Simulation summary

r²SCAN run on CaScF5 (Immm) finished: ν of the strongest IR band = 491 cm⁻¹, IR intensity of the most intense mode = 843 km/mol, summed IR intensity ΣI_IR = 2749 km/mol, max. polar LO freq. = 669 cm⁻¹
r²SCAN run on PbZrO4 (I4_1md), 300 K finished: median mean free path of heat-carrying phonons = 34 nm, median phonon group velocity (heat-carrying modes) = 2.7 km/s, thermal-conductivity-weighted median phonon lifetime = 11 ps